Simulation summary

Task: estimate the HSE06 result for monoclinic YLaNa2Se4 [#10].
Answer: calculated energy band gap 2.81 eV

Task: estimate the HSE06 result for Ba2LaZrO6 [C2/m] (at 8 GPa).
Answer: near-Fermi-level density of states (DOS, window half-width ≈ 0.2 eV) 0.709 states/eV per atom

Task: estimate the PBEsol result for Ba6BiSb2Br3 [C2/m] (remark: doubtful).
Answer: static dielectric constant ε_0 16.7

Task: estimate the PBEsol result for KGaSiS4 [I-4].
Answer: directional harmonic mean hole mass ⟨1/m_h*⟩⁻¹ 1.692 m0, polycrystalline shear modulus in the Voigt-Reuss-Hill approximation 14.04 GPa, aggregate Young's modulus Y (VRH) 35.52 GPa, elastic stiffness c11 54.81 GPa and elastic stiffness c12 14.28 GPa

Q: What does MACE-MPA-0 (machine-learned potential) give for L10 FeNi [#123] (+3% uniaxial strain along [100], other dimensions held) (remark: without LO-TO splitting)?
A: The top zone-centre optical mode is 236 cm⁻¹.

Task: estimate the PET-OMAD-S (machine-learned potential) result for orthorhombic Al2GaAs2Sb [#44] (remark: without LO-TO splitting).
Answer: top zone-centre optical mode 343 cm⁻¹

Q: What does PBEsol give for tetragonal Au2MoMg [#123]?
A: The formation energy per atom is -0.11 eV atom⁻¹.

Task: estimate the r2SCAN result for monoclinic ordered Cs0.5Rb0.5PF4 [#5] (remark: doubtful).
Answer: directional harmonic mean hole mass ⟨1/m_h*⟩⁻¹ 7.741 m0